Crystal & Symmetry & Method & Bulk modulus [GPa] \\
\hline
ordered Sn$_{0.5}$Ge$_{0.5}$Pb$_2$ & #156 & PET-OMAD-S (machine-learned potential) & 34 \\
MgHf$_3$N & #221 & PBEsol & 149 \\
Cd$_5$S$_3$SeTe & #44 & PET-MAD-S 1.6 (machine-learned potential) & 52 \\
Au2Te2Se & C2/m & r2SCAN & 83 \\
LiHfPtGa & #216 & PBEsol & 149 \\
Cd$_2$SnS$_3$ & #71 & r2SCAN & 71 \\
RbO & #71 & PET-OMAD-S (machine-learned potential) & 28 \\
W$_2$RhC & #194 & MACE-MPA-0 (machine-learned potential) & 244 \\
Ni$_2$AlSi$_2$ & #164 & PBEsol & 167 \\
ordered InP$_{0.25}$As$_{0.75}$ & #115 & PBEsol & 58 \\
In$_2$Al$_2$As$_3$Sb & #8 & SevenNet-l3i5 (machine-learned potential) & 54 \\
lithium zinc arsenide (LiZnAs) & #129 & PBEsol & 48 \\
As3PSe6 & Pm & PET-OMat-S+D3(BJ) (machine-learned potential) & 31 \\
ordered Mo$_{0.5}$W$_{1.5}$Ta & #10 & MACE-MPA-0 (machine-learned potential) & 315 \\
Nb$_3$V$_3$C$_2$N$_4$ & #156 & MACE-MPA-0 (machine-learned potential) & 272 \\
Pt$_2$AuAl & #123 & HSE12 & 215 \\
TaNb$_2$Si$_2$C$_5$ & #156 & PBEsol & 210 \\
K$_2$AsF$_5$ & #107 & PBEsol & 20 \\
KTlI$_2$ & #160 & HSE06 & 12 \\
LaO6SbSn & P312 & PBEsol & 136 \\
Ta$_5$MoN$_6$ & #189 & PET-OMat-S (machine-learned potential) & 345 \\
ZrIrBi & #216 & PBEsol & 148 \\
Ta2ZrN3 & Ima2 & PET-OMat-S (machine-learned potential) & 267 \\
Y$_2$PtAg & #225 & optPBE-vdW & 90 \\
YPd$_2$As$_2$ & #164 & PET-OMat-S (machine-learned potential) & 93 \\
TaTi$_2$Mo$_5$ & #139 & HSE06 & 222 \\
BaNiRhP$_2$ & #119 & PBEsol & 83 \\
aluminum orthoniobate (AlNbO$_4$) & #216 & PBEsol & 96 \\
LaYSc$_2$Au$_4$Si$_4$ & #12 & PET-OMAD-S (machine-learned potential) & 103 \\
Mg2BiSbO6 & R-3 & SevenNet-0 (machine-learned potential) & 136 \\
Y$_2$CuIr & #123 & PBEsol & 110 \\
ordered Cs$_{0.5}$Li$_{0.5}$I & #71 & PET-OMat-S (machine-learned potential) & 10 \\